{"compound": "KNdGeS4", "space_group": "P21", "system": "(001) surface", "method": "r²SCAN+rVV10", "surface energy γ [J/m2]": 0.25}
{"compound": "CaIn₂P₂", "space_group": "P6₃/mmc", "system": "temperature: 600, carriers: electrons, doping: 19", "method": "strained cells' stresses (r²SCAN+rVV10)", "longitudinal elastic modulus (AMSET input) [GPa]": 116}
{"compound": "A15 Mo₃Ir", "system": "(211)-oriented surface", "method": "PBEsol", "E_vac − E_F [eV]": 4.58}
{"compound": "Cr₂Ga", "space_group": "I4/mmm", "method": "r²SCAN", "magnetization M [μB/atom]": 0.00}
{"compound": "Sc₅O", "space_group": "C2/c", "method": "r²SCAN", "crystal density [g/cc]": 3.27, "decomposition energy ΔE_d (compound minus competing phases) [meV atom⁻¹]": 92, "E_coh per atom [eV atom⁻¹]": 4.81, "N(E_F) [per eV per atom]": 0.85}
{"compound": "Hf₂Ir₅Si₃", "space_group": "Cmc2₁", "method": "r²SCAN", "r2SCAN plasma frequency [eV]": 2.16, "ρ(300 K) for 8 nm × 8 nm wire from r2SCAN [μΩ cm]": 108.6, "electrical resistivity due to phonon scattering at 77 K, calculated with Ziman's formula and the r2SCAN functional [μΩ cm]": 19.25, "τ_Drude (300 K, r2SCAN) [fs]": 10.0, "temperature coefficient of resistivity (TCR) due to electron-phonon scattering at room temperature [% per K]": 0.357, "ratio of the largest to the smallest principal resistivity calculated with r2SCAN": 3.38}
{"compound": "Zr₂Se₂S", "space_group": "C2/m", "method": "r²SCAN", "crystal density [g/cc]": 5.56, "decomposition energy ΔE_d (compound minus competing phases) [meV atom⁻¹]": 20, "E_coh per atom [eV atom⁻¹]": 5.55, "N(E_F) [per eV per atom]": 0.50}
{"compound": "MoF₃", "space_group": "R3̄c", "method": "r²SCAN", "remark": "without scattering by spins", "κ_lat along the a axis at room temperature from the phonon Boltzmann equation in r2SCAN [W m⁻¹ K⁻¹]": 6.21, "lattice thermal conductivity along the b axis at room temperature (BTE, r2SCAN) [W m⁻¹ K⁻¹]": 6.21, "c-axis lattice thermal conductivity at room temperature from the Boltzmann transport equation with r2SCAN [W m⁻¹ K⁻¹]": 10.60, "κ_L (avg., isotopically pure, 300 K, r2SCAN-BTE) [W m⁻¹ K⁻¹]": 7.72, "highest principal lattice thermal conductivity (LTC) at room temperature from an r2SCAN phonon BTE calculation [W m⁻¹ K⁻¹]": 10.60}
{"compound": "ordered Ta₀.₅Nb₀.₅O₂", "space_group": "I4₁/a", "method": "HSE06", "formation energy per atom [eV atom⁻¹]": -2.69}
{"compound": "PrTa₃O₉", "space_group": "P2₁/m", "method": "HSE06", "remark": "4f levels left out", "calculated E_g [eV]": 4.77}
{"compound": "Li₂BaSiTe₄", "space_group": "I4̄2m", "method": "DD-r²SCANH with spin-orbit coupling", "calculated E_g [eV]": 1.83}
{"compound": "rhombohedral BiFeO3", "space_group": "R3c", "system": "temperature: 300, mass of: Bi, mass: 45.0", "method": "Boltzmann equation in r²SCAN+U, with Bi's mass set to 45", "remark": "without scattering by spins", "κ_ph along b (300 K, Peierls–Boltzmann equation, r²SCAN+U, mass substitution on one element) [W m⁻¹ K⁻¹]": 4.31, "c-axis lattice thermal conductivity at room temperature from the Boltzmann transport equation in r2SCAN+U with the atomic mass of one element modified [W m⁻¹ K⁻¹]": 4.59}